## MoTiHfSi<sub>6</sub> (P2), vanadium incorporated on the Hf sublattice, 1 of 4 replaced
PBEsol results
density of states within about 0.4 eV of the Fermi level: 0.310 states/eV per atom

## InRuBa<sub>2</sub>O<sub>6</sub> (Fm-3m)
LDA results
remark: not the ground state
largest spin moment on one atom: 1.860 μB

## FeSnMgF<sub>6</sub> (C2), neutral vacancy on the F sublattice (VF) (site 1 of 3), 27-site supercell
HSE06 results
calculated gap between filled and empty levels: 1.998 eV
net spin moment of the cell: 11 μB
largest spin moment on one atom: 3.558 μB

## Cu<sub>3</sub>AsS<sub>4</sub> (P-43m), Co incorporated on the Cu sublattice (CoCu), 1 of 12 replaced
r2SCAN results
remark: doubtful
net spin moment of the cell: 2.825 μB